At the r2SCAN+D3(BJ) level, a sheet of BiSbSe2Te (R3m) (3 layers) shows an electron affinity of 4.68 eV.
At the DFT (PBEsol) level, ordered Na₀.₅Li₀.₅SbSe₂ (010) (Cm) (14.3 Å thick film) shows an electron affinity of 4.51 eV.